Computed values

When a substitutional bismuth impurity at the zinc site in Mg2ZnS2Se (Cmc2_1, #36) (1 in 8) is calculated with r²SCAN+D4 (remark: doubtful: it includes the strain energy of another functional's geometry), the energy of substitution is 3.1 eV.